Simulation summary

Mg3Zn3S2Se2Te2 (P1, No. 1)
functional: HSE06
remark: doubtful: it includes the strain energy of another functional's geometry
energy of mixing ΔE_mix (reference states: Zn3SSeTe and Mg3SSeTe, both in space group Cm): 17.39 meV/atom

Mg5ZnS2Se2Te2 (P1, No. 1)
functional: HSE06
remark: doubtful: it includes the strain energy of another functional's geometry
energy of mixing ΔE_mix (reference states: Zn3SSeTe and Mg3SSeTe, both in space group Cm): 13.06 meV/atom